Simulation summary

## cubic Zr2TcAl [Fm-3m]
r²SCAN results
bulk modulus: 147 GPa

## rhombohedral Mg2RuZn3 [R-3m]
r²SCAN results
bulk modulus: 102 GPa

## orthorhombic Sc10Ge3Sb3 [Amm2]
r2SCAN+rVV10 results
bulk modulus: 87 GPa

## Y6TeO12 [R-3]
r²SCAN results
bulk modulus: 154 GPa

## orthorhombic CaGe2B2O8 [Pnma]
r²SCAN results
bulk modulus: 100 GPa

## monoclinic ZrVO4 [P2/c]
r2SCAN+U+rVV10 results
bulk modulus: 241 GPa

## tetragonal Ni2Pd [I41/amd]
r²SCAN results
bulk modulus: 192 GPa

## triclinic HfZr7O16 [P1]
r²SCAN results
bulk modulus: 208 GPa